Computed values

otherwise H-terminated Si(110), band of the bend of SiH bonded to three Si (6 modes per cell) at the reacting site before the step SiHCl3(g) → SiHCl2* + Cl* (at two bonded surface atoms (bare Si and bare Si)), lateral cell size 1.3 nm² by r2SCAN+rVV10 -> harmonic wavenumber of the band's lowest mode 612 cm-1, harmonic wavenumber of the band's highest mode 641 cm-1
dehydrated amorphous SiO<sub>2</sub> with strained, exposed Si and a free OH density of 1.4 nm⁻², band of the antisymmetric Hf-Cl stretch of Cl bonded to Hf (2 modes per cell) at the reacting site after the step O-H* + HfCl4 → O-HfCl3* + HCl, lateral cell size 1.5 nm² by r2SCAN+rVV10 (remark: such values missed their lab check in r2SCAN+rVV10; one small patch, and a learned potential made the glass; the product may have lower forms) -> harmonic wavenumber of the band's lowest mode 391 cm-1, harmonic wavenumber of the band's highest mode 399 cm-1, harmonic wavenumber (as seen by a field normal to the surface) 399 cm-1, harmonic wavenumber (as seen by a field parallel to the surface) 392 cm-1